Simulation summary

r2SCAN meta-GGA predicts that CsCl-type RhBe has an incompressibility of 226 GPa.
r2SCAN meta-GGA gives orthorhombic LiCe2HO3 (Immm) an incompressibility of 131 GPa.
r2SCAN meta-GGA predicts that orthorhombic MnNi6Al5 (Cmmm) has an incompressibility of 172 GPa.
r2SCAN meta-GGA gives triclinic NbSbO4 (P-1) an incompressibility of 64 GPa.
r2SCAN+rVV10 gives triclinic C26H6F10N2 (P-1) an incompressibility of 16 GPa.
r2SCAN meta-GGA predicts that hexagonal AuTaS2 (P6_3/mmc) has an incompressibility of 122 GPa.
r2SCAN meta-GGA gives triclinic YbMoO4Cl (P-1) an incompressibility of 66 GPa.
r2SCAN meta-GGA gives tetragonal Mn4Zn5 (I4/mmm) an incompressibility of 88 GPa.
r2SCAN meta-GGA predicts that triclinic In5Ga2Sn (P-1) has an incompressibility of 44 GPa.
r2SCAN+rVV10 predicts that orthorhombic cesium tetrathioantimonate (Cs3SbS4) (Pnma) has an incompressibility of 17 GPa.
r2SCAN+rVV10 predicts that triclinic C16H6F10N2 (P-1) has an incompressibility of 14 GPa.
r2SCAN meta-GGA gives hexagonal Sr2AgAuP2 (P-6m2) an incompressibility of 66 GPa.